Relaxed structures from a DFT study of Bi on Ge's site next to C on Ge's site in Ge (Fd-3m); at the measured lattice

They can include metastable forms, forms that only their symmetry keeps from distorting, and reference structures, such as a clean host or a free molecule. Many lattices were held, and may come from another functional. Learned potentials proposed many of the starting structures, and made any amorphous part.

A supercell with the defect (1 Bi, 1 C and 62 Ge atoms, net moment 1 μB), relaxed in r2SCAN:
64
Lattice="-11.3141 0.0001 0 -0.0001 11.3155 0 0 0 -11.3156" pbc="T T T"
Ge -10.727 0.445 -10.723
Ge -1.863 9.331 -10.745
Ge -4.959 0.698 -10.581
Ge -7.801 3.495 -10.607
Ge -2.121 3.55 -10.582
Ge -10.583 6.341 -10.584
Ge -4.905 6.399 -10.621
Ge -7.753 9.17 -10.585
Ge -0.714 2.026 -9.266
Ge -3.435 10.617 -9.265
Ge -6.377 2.105 -9.18
Ge -9.177 4.924 -9.178
Ge -3.524 4.97 -9.19
Ge -6.333 7.767 -9.182
Ge -0.669 7.8 -9.215
Ge -9.206 10.572 -9.216
Ge -7.816 0.695 -7.801
Ge -2.112 0.697 -7.766
Ge -10.622 3.489 -7.817
Ge -4.951 3.537 -7.792
Ge -7.762 6.352 -7.766
Ge -2.113 6.388 -7.802
Ge -10.583 9.169 -7.756
Ge -4.906 9.207 -7.813
Ge -9.194 2.115 -6.384
Ge -3.537 2.122 -6.379
Ge -6.351 4.941 -6.356
Ge -0.694 4.972 -6.387
Ge -3.524 7.776 -6.383
Ge -6.383 10.609 -6.395
Ge -0.692 10.597 -6.357
Ge -9.177 7.763 -6.338
Ge -10.577 0.692 -4.953
Ge -4.995 0.732 -4.984
Ge -7.803 3.544 -4.959
Ge -2.139 3.559 -4.974
Ge -4.95 6.377 -4.952
Ge -2.121 9.168 -4.964
Ge -10.621 6.402 -4.904
Ge -7.801 9.192 -4.909
Ge -0.622 2.204 -3.619
Ge -3.638 10.532 -3.645
Ge -6.394 2.128 -3.542
Ge -9.194 4.969 -3.529
Ge -3.536 4.965 -3.535
Ge -6.376 7.765 -3.52
Ge -0.713 7.852 -3.441
Ge -9.246 10.589 -3.449
Ge -7.775 0.696 -2.111
Ge -10.577 3.538 -2.108
Ge -4.996 3.57 -2.146
Ge -7.816 6.387 -2.11
Ge -2.112 6.352 -2.112
Ge -4.959 9.167 -2.113
Bi -1.981 0.52 -1.933
Ge -10.727 9.308 -1.86
Ge -9.246 2.034 -0.688
Ge -0.692 4.942 -0.696
Ge -6.383 4.982 -0.708
Ge -9.206 7.802 -0.671
Ge -3.435 7.851 -0.715
Ge -6.354 10.599 -0.698
Ge -3.639 2.231 -0.63
C -0.485 10.433 -0.531

A supercell with the defect (1 Bi, 1 C and 62 Ge atoms, net moment 1 μB), relaxed in HSE06:
64
Lattice="-11.3141 0.0001 0 -0.0001 11.3155 0 0 0 -11.3156" pbc="T T T"
Ge -10.725 0.437 -10.727
Ge -1.852 9.335 -10.749
Ge -4.958 0.698 -10.586
Ge -7.801 3.493 -10.609
Ge -2.118 3.547 -10.585
Ge -10.589 6.342 -10.588
Ge -4.899 6.4 -10.619
Ge -7.752 9.173 -10.588
Ge -0.707 2.025 -9.27
Ge -3.434 10.614 -9.272
Ge -6.374 2.106 -9.181
Ge -9.18 4.926 -9.184
Ge -3.523 4.963 -9.189
Ge -6.331 7.771 -9.185
Ge -0.673 7.797 -9.211
Ge -9.204 10.572 -9.213
Ge -7.813 0.696 -7.798
Ge -2.118 0.703 -7.773
Ge -10.617 3.487 -7.816
Ge -4.955 3.538 -7.788
Ge -7.77 6.359 -7.773
Ge -2.114 6.382 -7.796
Ge -10.589 9.172 -7.757
Ge -4.9 9.204 -7.814
Ge -9.192 2.114 -6.378
Ge -3.538 2.124 -6.378
Ge -6.359 4.947 -6.362
Ge -0.693 4.966 -6.38
Ge -3.524 7.775 -6.377
Ge -6.379 10.606 -6.396
Ge -0.699 10.603 -6.363
Ge -9.18 7.77 -6.34
Ge -10.585 0.692 -4.952
Ge -4.993 0.729 -4.985
Ge -7.797 3.542 -4.957
Ge -2.138 3.551 -4.966
Ge -4.954 6.373 -4.953
Ge -2.118 9.171 -4.962
Ge -10.617 6.401 -4.902
Ge -7.8 9.193 -4.908
Ge -0.634 2.191 -3.606
Ge -3.634 10.536 -3.643
Ge -6.388 2.127 -3.541
Ge -9.192 4.963 -3.528
Ge -3.538 4.963 -3.537
Ge -6.373 7.767 -3.52
Ge -9.251 10.59 -3.451
Ge -0.707 7.856 -3.439
Ge -7.781 0.701 -2.116
Ge -10.585 3.537 -2.108
Ge -4.994 3.57 -2.143
Ge -7.814 6.384 -2.111
Ge -2.118 6.359 -2.118
Ge -4.958 9.171 -2.113
Bi -1.982 0.507 -1.92
Ge -10.725 9.312 -1.852
Ge -9.251 2.036 -0.689
Ge -0.699 4.948 -0.702
Ge -6.379 4.982 -0.705
Ge -9.204 7.799 -0.671
Ge -3.433 7.858 -0.713
Ge -6.359 10.605 -0.704
Ge -3.635 2.229 -0.634
C -0.477 10.428 -0.527

A supercell with the defect (1 Bi, 1 C and 62 Ge atoms, net moment 1 μB), relaxed in PBEsol:
64
Lattice="-11.3141 0.0001 0 -0.0001 11.3155 0 0 0 -11.3156" pbc="T T T"
Ge -1.868 9.345 -10.759
Ge -10.751 0.446 -10.734
Ge -4.967 0.681 -10.574
Ge -7.801 3.492 -10.605
Ge -2.112 3.551 -10.573
Ge -10.591 6.342 -10.59
Ge -4.904 6.393 -10.615
Ge -7.758 9.17 -10.585
Ge -0.707 2.027 -9.264
Ge -3.436 10.61 -9.265
Ge -6.371 2.108 -9.18
Ge -9.181 4.928 -9.185
Ge -3.524 4.965 -9.185
Ge -6.333 7.77 -9.184
Ge -0.67 7.809 -9.224
Ge -9.215 10.576 -9.224
Ge -7.815 0.694 -7.803
Ge -2.121 0.702 -7.77
Ge -10.616 3.486 -7.815
Ge -4.953 3.536 -7.783
Ge -7.772 6.358 -7.772
Ge -2.113 6.385 -7.799
Ge -10.591 9.174 -7.758
Ge -4.905 9.2 -7.808
Ge -9.182 2.12 -6.384
Ge -3.537 2.119 -6.372
Ge -6.358 4.948 -6.362
Ge -0.684 4.971 -6.386
Ge -3.524 7.771 -6.378
Ge -6.376 10.607 -6.392
Ge -0.7 10.604 -6.364
Ge -9.181 7.77 -6.342
Ge -10.567 0.684 -4.964
Ge -4.985 0.723 -4.969
Ge -7.791 3.54 -4.955
Ge -2.138 3.553 -4.967
Ge -4.952 6.368 -4.951
Ge -2.111 9.159 -4.965
Ge -10.616 6.399 -4.902
Ge -7.8 9.189 -4.907
Ge -0.584 2.217 -3.632
Ge -3.627 10.506 -3.629
Ge -6.386 2.121 -3.535
Ge -9.182 4.97 -3.535
Ge -3.537 4.958 -3.533
Ge -6.371 7.765 -3.522
Ge -9.25 10.582 -3.451
Ge -0.706 7.849 -3.442
Ge -7.787 0.698 -2.113
Ge -10.567 3.548 -2.1
Ge -4.985 3.554 -2.138
Ge -7.815 6.388 -2.109
Ge -2.12 6.356 -2.116
Ge -4.966 9.159 -2.096
Bi -1.962 0.534 -1.947
Ge -10.75 9.318 -1.862
Ge -9.251 2.036 -0.681
Ge -0.7 4.948 -0.703
Ge -6.376 4.978 -0.705
Ge -9.214 7.81 -0.674
Ge -3.435 7.851 -0.708
Ge -6.366 10.603 -0.702
Ge -3.629 2.216 -0.603
C -0.535 10.476 -0.575

A supercell with the defect (1 Bi, 1 C and 62 Ge atoms, net moment 1 μB), relaxed in RPBE:
64
Lattice="-11.3141 0.0001 0 -0.0001 11.3155 0 0 0 -11.3156" pbc="T T T"
Ge -1.865 9.341 -10.755
Ge -10.743 0.446 -10.729
Ge -4.963 0.685 -10.578
Ge -7.799 3.493 -10.608
Ge -2.111 3.55 -10.576
Ge -10.59 6.342 -10.59
Ge -4.9 6.396 -10.618
Ge -7.753 9.171 -10.586
Ge -0.704 2.026 -9.265
Ge -3.435 10.608 -9.268
Ge -6.372 2.107 -9.18
Ge -9.181 4.926 -9.184
Ge -3.523 4.964 -9.186
Ge -6.33 7.769 -9.184
Ge -0.674 7.804 -9.219
Ge -9.209 10.576 -9.22
Ge -7.815 0.695 -7.8
Ge -2.121 0.703 -7.771
Ge -10.618 3.485 -7.815
Ge -4.953 3.537 -7.786
Ge -7.772 6.359 -7.774
Ge -2.113 6.383 -7.797
Ge -10.59 9.174 -7.758
Ge -4.9 9.203 -7.81
Ge -9.187 2.118 -6.38
Ge -3.539 2.121 -6.373
Ge -6.359 4.948 -6.362
Ge -0.684 4.969 -6.384
Ge -3.523 7.772 -6.378
Ge -6.376 10.605 -6.394
Ge -0.7 10.605 -6.364
Ge -9.18 7.77 -6.34
Ge -10.572 0.684 -4.959
Ge -4.989 0.727 -4.973
Ge -7.793 3.541 -4.956
Ge -2.138 3.554 -4.969
Ge -4.953 6.37 -4.953
Ge -2.11 9.162 -4.964
Ge -10.617 6.399 -4.9
Ge -7.798 9.193 -4.908
Ge -0.602 2.209 -3.624
Ge -3.629 10.516 -3.635
Ge -6.39 2.122 -3.536
Ge -9.186 4.966 -3.532
Ge -3.538 4.959 -3.535
Ge -6.372 7.765 -3.521
Ge -0.704 7.851 -3.441
Ge -9.252 10.579 -3.45
Ge -7.789 0.699 -2.114
Ge -10.572 3.544 -2.101
Ge -4.989 3.559 -2.141
Ge -7.815 6.385 -2.11
Ge -2.121 6.357 -2.118
Ge -4.963 9.163 -2.101
Bi -1.969 0.526 -1.939
Ge -10.742 9.313 -1.861
Ge -9.253 2.036 -0.678
Ge -0.7 4.949 -0.704
Ge -6.376 4.98 -0.704
Ge -9.209 7.806 -0.674
Ge -3.435 7.855 -0.706
Ge -6.364 10.605 -0.704
Ge -3.631 2.222 -0.613
C -0.522 10.466 -0.565
